Calculated properties

formula	case	theory	remark	result
an isolated pair of neutral Mg and V atoms	lowest electronic state found, relative to the separate atoms	scalar-relativistic r2SCAN	not checked against measurements; r2SCAN's free V atom has a configuration that isn't the lowest in CCSD(T)	interaction energy at a separation of 2.4 Å -0.224 eV; interaction energy at a separation of 2.6 Å -0.498 eV
isolated neutral Ga–Y atom pair	lowest-lying state found, measured from the free-atom dissociation limit	scalar-relativistic LDA	not checked against measurements	interaction energy at a separation of 2.2 Å -0.707 eV; interaction energy at a separation of 2.4 Å -1.684 eV